formula	space group	theory	remark	result
Mg4Ca3Sr2	P-3m1	r²SCAN	-	worst-axis resistivity scaling figure of merit ρ0 × λ 16.8 ×10⁻¹⁶ Ω m²
Zn2PtNi	P4/mmm	r²SCAN	metallic, and in good metals electrons carry most of the heat	bulk-to-shear modulus ratio 2.61; longitudinal wave velocity 4.72 km s⁻¹; shear wave velocity 2.38 km s⁻¹; Debye-averaged speed of sound 2.67 km s⁻¹; Debye temperature θD 338 K; minimum lattice thermal conductivity 0.96 W/(m K)